DFT results

formula & space group & system & method & remark & result \\
\hline
Fe₂CoPd & Pmmm & - & GGA-PBEsol & - & volume 12 Å³ per atom \\
AgCuAl₃ & R3m & - & EAM (force field) & - & lowest optical phonon at the zone centre (negative if imaginary) 64.34 cm⁻¹ \\
LiAg₃H₄F₈ & R3̄m & at a pressure of 3 GPa & GGA-PBEsol & doubtful & hole mass (harmonic mean over directions) 8.359 m_e \\
K₅AgS₃ & P6̄2m & -3% biaxial strain parallel to (0001) & GGA-PBEsol & - & computed band gap 1.2 eV \\
Ti2TaVSi4 & Pmmm & - & rSCAN & - & density of states within about 0.2 eV of the Fermi level 0.522 states/eV per atom \\
HgMnSSe & Cm & +4.5% biaxial strain in the (001) plane & DFT-LDA & - & largest spin moment on one atom 4.031 μB \\
Zn₄HfSiO₈ & I4̄ & - & GGA-PBEsol & - & computed band gap 2.4 eV \\
SnSi₅C₆ & P3m1 & -3% biaxial strain parallel to (0001) & GGA-PBE & - & lattice constant a 3.082 Å; lattice constant c 15.78 Å; density 4.236 g/cm³; mean distance to the nearest neighbour 1.893 Å; shortest distance from C to its first shell of neighbours 1.839 Å; longest distance from C to its first shell of neighbours 2.038 Å \\